InGaSb<sub>2</sub> in P3m1, (11-20) surface plane, 4.5 Å film
functional: HSE06 hybrid DFT
IP: 5.47 eV

In<sub>2</sub>AlAs<sub>3</sub> in P3m1, (11-20) surface plane, 6.4 Å film
functional: DFT-LDA
IP: 5.31 eV

MgZnO<sub>2</sub> in Cm, (010) surface plane, 4.9 Å film
functional: DFT-LDA
IP: 5.68 eV

CaAgGaSb2 in P3m1, (11-20) surface, 4.5 Å film
functional: DFT (PBEsol)
IP: 4.63 eV

alpha-gallium sesquioxide in R-3c, (0001) surface plane, 4.5 Å film
functional: PBE0@PBE
IP: 7.81 eV

MgBr<sub>2</sub> (magnesium dibromide), 2D form
functional: HSE06@PBE
IP: 7.60 eV

ZnSe, (10-10) film, about 14 Å thick, with S for the outermost Se
functional: DFT (PBEsol)
IP: 5.78 eV

monoclinic In6TeSSe4 in Cm, isolated sheet, layer number N = 1
functional: r2SCAN+D4
remark: doubtful
IP: 6.04 eV

SrZn<sub>2</sub>As<sub>2</sub> in P-3m1, (11-20) surface plane, 8.5 Å film
functional: HSE06 hybrid DFT
IP: 4.26 eV

GaAlO3 in R-3, (0001) surface, 13.4 Å film
functional: HSE06@PBE
IP: 7.87 eV

MgZnSSe in R3m, (11-20) surface plane, 6.0 Å film
functional: DFT (PBE)
IP: 5.98 eV

hexagonal gallium monotelluride in P6<sub>3</sub>/mmc, 2D form, 2 layers
functional: r2SCAN+D3(BJ)
IP: 5.12 eV
expt.: GaTe (C2/m): ionisation energy = 4.95 eV